{"compound": "tetragonal ScPd5In4", "space_group": "P4/mmm, No. 123", "system": "neutral point defect O_i, 40-atom cell, chemical potentials of the pure elements", "method": "GGA-PBEsol", "defect formation energy [eV]": -3.50}
{"compound": "trigonal Ca2IrZn6(0001) surface", "space_group": "P-3m1, No. 164", "system": "film 17.9 angstroms in thickness", "method": "r²SCAN", "average nearest-neighbor distance [Å]": 2.681, "slab thickness d between the centres of the outermost atoms [Å]": 16.06, "smallest interatomic separation [Å]": 2.537}
{"compound": "hexagonal Sc3O", "space_group": "P6322, No. 182", "method": "GGA-PBEsol", "E_f [eV/atom]": -1.52}
{"compound": "ZnSb2", "space_group": "P43212", "system": "(001) surface, 10.5 Å film", "method": "HSE", "E_vac − E_CBM [eV]": 3.41}